Calculated properties

formula & symmetry & case & functional & thermopower at n = 10¹⁹ cm⁻³ and T = 600 K within the constant scattering time approximation [uV/K] & m*$_{cond}$ (10¹⁹ electrons/cm³, 600 K) [mₑ] & complexity factor at 600 K under 10¹⁹ cm⁻³ electron doping & power factor S²σ at optimal electron doping at 600 K for a relaxation time of 10 fs [μW/(cm K²)] & (S²σ)_max for electron doping along the highest-PF axis (CRTA, τ = 10 fs, T = 600 K) [μW/(cm K²)] & best-to-worst-axis S²σ ratio at 600 K, at the electron concentration that maximises the best-axis S²σ \\
\hline
tetragonal AlGaAuCuTe$_4$ & I$\bar{4}$ & temperature: 600, bands: hse06, doping: 19 & Boltzmann transport at a constant relaxation time (r2SCAN's bands fitted to HSE06's, with spin-orbit coupling) & -240 & 0.19 & 2.0 & 13.6 & 17.0 & 2.6 \\
monoclinic ZnSb$_2$ & P2$_1$/c & temperature: 600, bands: hse06, doping: 19 & Boltzmann transport at a constant relaxation time (r2SCAN's bands fitted to HSE06's, with spin-orbit coupling) & -354 & 0.34 & 3.5 & 28.9 & 76.2 & 16.5 \\